Computed values

cesium aluminum sulfide (CsAlS$_2$) (C2/c, monoclinic), [010] axis strained uniaxially by -2.25%
functional: DFT (r2SCAN)
hole mass (harmonic mean over directions): 2.016 m_e
energy relative to the unstrained cell: 1.078 meV/atom
uniaxial stress, positive in tension: -0.457 GPa